DFT results

Calculations on SrAgMnTe3 (P21/m) with r2SCAN+rVV10 yield an elastic stiffness constant C$_{44}$ of 13.7 GPa, an elastic stiffness constant C$_{55}$ of 8.3 GPa, an elastic stiffness constant C$_{66}$ of 15.6 GPa, an elastic stiffness constant C$_{15}$ of -4.7 GPa, an elastic stiffness constant C$_{25}$ of -2.9 GPa and an elastic stiffness constant C$_{35}$ of 3.2 GPa.

Calculations on La$_{2}$Co$_{3}$Si$_{5}$ (Ibam) with r2SCAN meta-GGA yield an elastic stiffness constant C$_{11}$ of 227 GPa, an elastic stiffness constant C$_{12}$ of 94.6 GPa, an elastic stiffness constant C$_{13}$ of 85.0 GPa, an elastic stiffness constant C$_{22}$ of 192 GPa, an elastic stiffness constant C$_{23}$ of 92.1 GPa and an elastic stiffness constant C$_{33}$ of 181 GPa.

Calculations on SrPd$_{2}$Si (Pmmn) with r2SCAN meta-GGA yield an elastic stiffness constant C$_{11}$ of 144 GPa, an elastic stiffness constant C$_{12}$ of 59.2 GPa, an elastic stiffness constant C$_{13}$ of 43.1 GPa, an elastic stiffness constant C$_{22}$ of 101 GPa, an elastic stiffness constant C$_{23}$ of 47.6 GPa and an elastic stiffness constant C$_{33}$ of 97.4 GPa.

Calculations on SrLa$_{4}$Se$_{5}$ (I4/mmm) with r2SCAN+rVV10 yield an elastic stiffness constant C$_{11}$ of 116 GPa, an elastic stiffness constant C$_{12}$ of 75.3 GPa, an elastic stiffness constant C$_{13}$ of 19.4 GPa, an elastic stiffness constant C$_{33}$ of 163 GPa, an elastic stiffness constant C$_{44}$ of 18.7 GPa and an elastic stiffness constant C$_{66}$ of 78.9 GPa.